Crystal	Symmetry	Case	Theory	Remark	Result
NiPtCo4Fe4	P4mm, no. 99	Mn-for-Fe substitution (MnFe) (site 1 of 4), 1 out of 16	PBEsol	-	electronic DOS in a window of about ±0.4 eV centered on the Fermi energy 0.817 states/eV per atom; spin polarisation of the electronic states near the Fermi level -45.61 %; total spin moment m_s of the cell 75.55 μ_B; maximum local spin moment 2.972 μ_B
FeSb2Se4	P-1, no. 2	As-for-Se substitution (AsSe) (site 2 of 4), 1 out of 16	r2SCAN	not the ground state	electronic DOS in a window of about ±0.4 eV centered on the Fermi energy 0.243 states/eV per atom; spin polarisation of the electronic states near the Fermi level -34.34 %; total spin moment m_s of the cell 16.83 μ_B; maximum local spin moment 3.653 μ_B
AlLa2SrO	P4/mmm, no. 123	neutral La interstitial (La_i), 30-site supercell	MVS	-	electronic DOS in a window of about ±0.4 eV centered on the Fermi energy 0.564 states/eV per atom
Ni3Mg2B	R-3m, no. 166	-	PBEsol	-	electronic DOS in a window of about ±0.4 eV centered on the Fermi energy 0.476 states/eV per atom
Ni3PtFe	Cm, no. 8	-	PBEsol	-	electronic DOS in a window of about ±0.4 eV centered on the Fermi energy 1.264 states/eV per atom; spin polarisation of the electronic states near the Fermi level -54.63 %; maximum local spin moment 2.682 μ_B
ZrHf6C3N4	C2/m, no. 12	neutral C interstitial (C_i), 42-site supercell	mBEEF	-	electronic DOS in a window of about ±0.4 eV centered on the Fermi energy 0.240 states/eV per atom
Sc7P3	P63mc	neutral Sc interstitial, 40-atom cell	HSE06	-	electronic DOS in a window of about ±0.4 eV centered on the Fermi energy 0.582 states/eV per atom
(001)-oriented TiAs surface	P213, no. 198	film thickness 10.0 Å	r2SCAN	-	electronic DOS in a window of about ±0.4 eV centered on the Fermi energy 0.589 states/eV per atom
Mo2TiGe6	C222, no. 21	neutral Ge vacancy defect (VGe) (next to 5 Ge, 2 Mo and 3 Ti), 36-site supercell	r2SCAN	-	electronic DOS in a window of about ±0.4 eV centered on the Fermi energy 0.389 states/eV per atom
TiTa2Sr3O9	P-3m1, no. 164	neutral Ta vacancy defect (VTa), 30-site supercell	HSEsol	-	electronic DOS in a window of about ±0.4 eV centered on the Fermi energy 0.252 states/eV per atom
IrPtNi2Al4	Cm	Pd substituting for Ni (next to 8 Al, 4 Ir, 1 Ni and 1 Pt), 1 in 8	PBEsol	-	electronic DOS in a window of about ±0.4 eV centered on the Fermi energy 0.428 states/eV per atom
AlZn2Ag9	P4/mmm, no. 123	neutral Zn-on-Ag antisite defect (ZnAg) (site 2 of 4), 24-site supercell	PBEsol	-	electronic DOS in a window of about ±0.4 eV centered on the Fermi energy 0.309 states/eV per atom
SnMg4Sb	P4/mmm, no. 123	neutral interstitial C (C_i), 48-site supercell	r2SCAN	-	electronic DOS in a window of about ±0.4 eV centered on the Fermi energy 0.332 states/eV per atom
gamma2-Al8Mn5	-	Hg-for-Al substitution (HgAl) (next to 8 Al and 3 Mn), 1 out of 16	HSEsol	-	electronic DOS in a window of about ±0.4 eV centered on the Fermi energy 0.383 states/eV per atom; spin polarisation of the electronic states near the Fermi level -18.46 %; total spin moment m_s of the cell 34.93 μ_B; maximum local spin moment 3.862 μ_B
IrO2	P42/mnm	C substituting for O, 3.12% C	PBEsol	-	electronic DOS in a window of about ±0.4 eV centered on the Fermi energy 0.460 states/eV per atom
PtCo2Te4	Fd-3m, no. 227	neutral Pt-on-Co antisite defect (PtCo), 28-site supercell	PBEsol	-	electronic DOS in a window of about ±0.4 eV centered on the Fermi energy 0.379 states/eV per atom
AgLa2F8	C2/m, no. 12	-	HSE06	-	electronic DOS in a window of about ±0.4 eV centered on the Fermi energy 0.242 states/eV per atom
Ta2W3MoN6	Cm	neutral W-on-Ta antisite (site 2 of 2), 36-atom cell	MS0	-	electronic DOS in a window of about ±0.4 eV centered on the Fermi energy 0.458 states/eV per atom
WCoSrBaO6	F-43m, no. 216	neutral O interstitial (O_i), 40-site supercell	OFR2	not the ground state	electronic DOS in a window of about ±0.4 eV centered on the Fermi energy 0.075 states/eV per atom; spin polarisation of the electronic states near the Fermi level -83.05 %; total spin moment m_s of the cell 12 μ_B; maximum local spin moment 2.620 μ_B
LuRhSn	P31m	Ag substituting for Rh (next to 6 Lu and 3 Sn), 1 in 9	r2SCAN+SOC	-	electronic DOS in a window of about ±0.4 eV centered on the Fermi energy 0.437 states/eV per atom
C15 Ir2Yb	-	neutral Yb-on-Ir antisite defect (YbIr), 24-site supercell	r2SCAN-L	-	electronic DOS in a window of about ±0.4 eV centered on the Fermi energy 0.680 states/eV per atom
BaSrPdAl	R3m	Ni substituting for Al, 1 in 7	HSE12s	-	electronic DOS in a window of about ±0.4 eV centered on the Fermi energy 0.748 states/eV per atom
Zn9CaSr2	C2/m, no. 12	neutral Sr vacancy defect (VSr), 36-site supercell	r2SCAN+rVV10	-	electronic DOS in a window of about ±0.4 eV centered on the Fermi energy 0.440 states/eV per atom
AlCuCo	F-43m, no. 216	-	PBEsol	-	electronic DOS in a window of about ±0.4 eV centered on the Fermi energy 1.128 states/eV per atom
TaCr2	Fd-3m	Bi substituting for Cr, 1 in 16	HSE06	-	electronic DOS in a window of about ±0.4 eV centered on the Fermi energy 0.560 states/eV per atom
Nb5HfC3N3	P3m1, no. 156	Pb-for-Hf substitution (PbHf), 1 out of 4	HSE06	-	electronic DOS in a window of about ±0.4 eV centered on the Fermi energy 0.237 states/eV per atom
Yb3LaS6	P21/m, no. 11	As-for-S substitution (AsS) (site 1 of 6), 1 out of 24	PBEsol	-	electronic DOS in a window of about ±0.4 eV centered on the Fermi energy 4.138 states/eV per atom
RuZr5	P4/mmm, no. 123	neutral Ru vacancy defect (VRu), 24-site supercell	r2SCAN-L	doubtful: the average over energy may be far from the value at the Fermi level itself, and can even change the other way	electronic DOS in a window of about ±0.4 eV centered on the Fermi energy 1.189 states/eV per atom
Ta2SnSe4	Cm	neutral Se vacancy (3-fold site), 35-atom cell	BEEF-vdW	-	electronic DOS in a window of about ±0.4 eV centered on the Fermi energy 0.391 states/eV per atom
Sn4AsSeS2	P2/m, no. 10	I-for-S substitution (IS) (site 1 of 2), 1 out of 8	r2SCAN+SOC	-	electronic DOS in a window of about ±0.4 eV centered on the Fermi energy 0.291 states/eV per atom
Sn7Ti10	P-31m, no. 162	vanadium-for-Ti substitution (14-fold site), 1 out of 20	optB88-vdW	-	electronic DOS in a window of about ±0.4 eV centered on the Fermi energy 0.902 states/eV per atom
Cu3La2Ca	P4/mmm, no. 123	Sr-for-La substitution (SrLa), 1 out of 8	rMS-RPBEl	-	electronic DOS in a window of about ±0.4 eV centered on the Fermi energy 0.775 states/eV per atom